How well do first-principles methods describe CsHf2(PO4)3 (R-3c)?

Density
- calculated, DFT-r2SCAN: 4.86 g/cm³
- measured: 4.87 g/cm³ (single crystal, directly measured density)
- measured: 4.93 g/cm³ (single crystal, X-ray density, X-ray diffraction)